DFT results

Ca2Co3Ag in R-3m / HSE06 hybrid DFT (remark: doubtful) / ΔHf -0.1 eV atom⁻¹
trigonal HfPdNiAl in P-3m1, No. 164 / r2SCAN meta-GGA / ΔHf -0.8 eV atom⁻¹
NbSCl2 in C2 / r²SCAN+D3(BJ) / ΔHf -1.3 eV atom⁻¹
monoclinic FeAu2Ag6 in C2/m, No. 12 / HSE06 hybrid DFT / ΔHf 0.0 eV atom⁻¹
orthorhombic CaLaIrZn in Amm2, No. 38 / TM (remark: doubtful: it includes the strain energy of another functional's geometry) / ΔHf -0.4 eV atom⁻¹
tetragonal SrCuBi in P4/nmm, No. 129 / PBEsol+D3(BJ) / ΔHf -0.5 eV atom⁻¹
CsMnOSe in P4/nmm / r2SCAN meta-GGA (remark: not the ground state) / ΔHf -0.7 eV atom⁻¹
Hf2CoNiSi2Ge2 in P1, P1 order with 38% unlike pairs / PET-OMat-S (machine-learned potential) / ΔHf -0.5 eV atom⁻¹
trigonal Au5In4Bi in P3m1, No. 156 / BEEF-vdW / ΔHf -0.1 eV atom⁻¹
Ba4Pd4Li3CuZn4 in R3m / AM05 (remark: doubtful: it includes the strain energy of another functional's geometry) / ΔHf -0.3 eV atom⁻¹
monoclinic PdGa2F8 in C2/m, No. 12 / vdW-DF3-opt1 (remark: doubtful: it includes the strain energy of another functional's geometry) / ΔHf -2.0 eV atom⁻¹
rhombohedral Ba2SrP2O8 in R-3m, No. 166 / SOGGA (remark: doubtful: it includes the strain energy of another functional's geometry) / ΔHf -3.0 eV atom⁻¹
MgTaCo4Ga2 in P4/mmm / GGA-PBEsol / ΔHf -0.3 eV atom⁻¹
C15 PuRh2 / optB86b-vdW (remark: doubtful: it includes the strain energy of another functional's geometry) / ΔHf -0.6 eV atom⁻¹; vs observed: formation enthalpy = -180 kJ/mol (298 K, Knudsen effusion mass spectrometry)
rhombohedral Al5CuSe6S2 in R3m, No. 160 / PET-MAD-S 1.6 (machine-learned potential) / ΔHf -1.0 eV atom⁻¹
cubic Pd2CuIn in Fm-3m, No. 225 / BEEF-vdW / ΔHf -0.4 eV atom⁻¹
rhombohedral Ir3Se4 in R-3m, No. 166 / PET-OMat-S (machine-learned potential) (remark: doubtful: it includes the strain energy of another functional's geometry) / ΔHf -0.1 eV atom⁻¹
orthorhombic Th4N2Bi2SO in C222, No. 21 / r2SCAN meta-GGA / ΔHf -1.9 eV atom⁻¹
NbSn2S6 in C2/m / SOGGA (remark: doubtful: it includes the strain energy of another functional's geometry) / ΔHf -0.6 eV atom⁻¹
PbCd2SeTe2 in P3m1 / SevenNet-0 (machine-learned potential) / ΔHf -0.5 eV atom⁻¹
orthorhombic Mo4Cu3 in Fmmm, No. 69 / HSE06 hybrid DFT / ΔHf 0.3 eV atom⁻¹
rhombohedral ordered In0.4Ga0.6As0.2Sb0.8 in R3m, No. 160 / HSE06 hybrid DFT (remark: doubtful: it includes the strain energy of another functional's geometry) / ΔHf -0.3 eV atom⁻¹
tetragonal NiGeOS in P4/nmm, No. 129 / rev-vdW-DF2 / ΔHf -0.6 eV atom⁻¹
monoclinic MoPt3Te8 in C2/m, No. 12 / SevenNet-0 (machine-learned potential) (remark: doubtful: it includes the strain energy of another functional's geometry) / ΔHf -0.3 eV atom⁻¹
rock salt tin selenide in Fm-3m, No. 225 / DFT-LDA / ΔHf -0.4 eV atom⁻¹; vs observed: SnSe (Pnma): formation enthalpy = -21.5 kcal/mol (298 K)
monoclinic FePTe in P21/c, No. 14 / GGA-PBEsol / ΔHf -0.5 eV atom⁻¹
triclinic Cu2AlBS4 in P1, No. 1 / HSE06 hybrid DFT / ΔHf -0.6 eV atom⁻¹
Ba3ZnN2O in P4/mmm / MS-B86bl / ΔHf -1.0 eV atom⁻¹
ZrB12 in Fm-3m / GGA-PBEsol / ΔHf -0.2 eV atom⁻¹
CdHg4S2Se3 in Imm2 / r2SCAN meta-GGA / ΔHf -0.3 eV atom⁻¹
tetragonal Zr5In2Sn in I4/mmm, No. 139 / r2SCAN meta-GGA / ΔHf -0.4 eV atom⁻¹
tetragonal ordered Ba0.5Sr0.5HfO3 in P4/mmm, No. 123 / vdW-DF-cx (remark: doubtful: it includes the strain energy of another functional's geometry) / ΔHf -3.7 eV atom⁻¹